Calculated properties

orthorhombic MgSb2 in Immm, (101) face by r²SCAN+rVV10 => work function Φ 3.98 eV
rhombohedral Co3FeTb2 in R-3m, (11-23) face by r2SCAN => work function Φ 3.37 eV
tetragonal Co2FeMn in P4/mmm, (112) face by r2SCAN => work function Φ 4.12 eV
LiAl7Ti8N16 in P-1, (301) surface by r2SCAN => work function Φ 2.82 eV
orthorhombic IrHf6N4 in Cmcm, (013) face by r2SCAN => work function Φ 3.83 eV
monoclinic IrNi3Si4 in P2_1/m, (210) face, no spin by RPBE => work function Φ 4.90 eV
triclinic Nb8Ta7HfC16 in P-1, (312) face by r2SCAN => work function Φ 3.56 eV
tetragonal CoFe3 in P4/mmm, (221) face by RPBE => work function Φ 4.09 eV
monoclinic Sc5GeSe5 in C2/m, (101) face by r2SCAN => work function Φ 3.82 eV
alpha-thallium metal, (20-21) face by r²SCAN+rVV10 => work function Φ 3.73 eV; vs experiment: Tl (P63/mmc): work function = 3.7 eV (average over several experimental determinations)
alpha′-Ag3In in Pm-3m, (110) surface by r2SCAN => work function Φ 4.22 eV
monoclinic CuV2 in P2_1/m, (012) face by r2SCAN => work function Φ 4.21 eV